formula, space group, theory, elastic stiffness constant C13 [GPa], elastic stiffness constant C33 [GPa], elastic stiffness constant C44 [GPa], νH, polycrystalline longitudinal elastic wave velocity vl [km s⁻¹], polycrystalline transverse sound velocity [km s⁻¹]
InBN2, P-4m2, GGA-PBEsol, 154.6, 428.4, 119.0, 0.278, 7.600, 4.212